Calculated properties

Within r²SCAN with HSE06 band edges, the H interstitial (H$_{\mathrm{i}}$) in YAM (YAM) (growth conditions most conducive to defect formation) is found to have a formation energy at the VBM for charge state +1 of -2.36 eV and a formation energy at the VBM for charge state -1 of 5.45 eV.

Within HSE, the GaAgTeS(221) surface (space group Cc) (AgGa$_{2}$Te$_{2}$S-terminated, with S beneath, from the bulk band edges) is found to have a VBM depth below vacuum of 5.86 eV.

Within r²SCAN on a learned potential's paths, Mg vacancy (Va$_{\mathrm{Mg}}$) diffusion in magnesium cyanamide (space group R-3m) (ion charge: 2, path: the easiest) is found to have a migration barrier E$_{m}$ of 1.28 eV.

Si on the Li site (Si$_{\mathrm{Li}}$) in Li$_{2}$Rb$_{2}$SiO$_{4}$ (space group P-1) (2i, frac. coords. 0.43 0.19 0.44, growth conditions minimizing the defect's E$_{form}$) was studied in r²SCAN with HSE06 band edges (remark: further charges may be stable), where its formation energy (E$_{F}$ = E$_{g}$/2) equals 2.04 eV.

Within r²SCAN with HSE06 band edges, a native Si interstitial (Si$_{\mathrm{i}}$) in gamma-silicon nitride is found to have a ZPL (h⁺ capture at q = +3) of 2.47 eV and a Franck–Condon shift for hole capture at charge +3 of 1.90 eV.

Al incorporated on the Mg sublattice (Al$_{\mathrm{Mg}}$) in Zn$_{2}$HgMgS$_{4}$ (space group I-42m) (growth conditions most conducive to defect formation) was studied in r²SCAN with HSE06 band edges, where its formation energy (E$_{F}$ = E$_{g}$/2) equals -0.15 eV.

Within r²SCAN, the lanthanum dicyanamide(021) surface (space group Cmcm) (N-terminated, with 2 C, 2 N, N and 2 C beneath, from the bulk band edges) is found to have a VBM depth below vacuum of 7.39 eV.

Within r²SCAN with HSE06 band edges, N on the Ga site (N$_{\mathrm{Ga}}$) in Al$_{3}$GaN$_{4}$ (space group Pm) (growth conditions most conducive to defect formation) is found to have a formation energy (E$_{F}$ = E$_{g}$/2) of 9.15 eV.